First-principles data

crystal	symmetry	case	functional	work function [eV]
(10-10) Ti2Sn surface	P6_3/mmc	12.2 Å thick film	r²SCAN	4.18
SrLaIr2Ge4	Amm2	(010) surface, 11.0 Å film	v2-sregTM	3.80
(100) TiIn2 surface	Cmmm	8.5 Å thick film	PBEsol	4.32
(110) Au5Cu surface	P4/mmm	8.1 Å thick film	PBEsol	5.13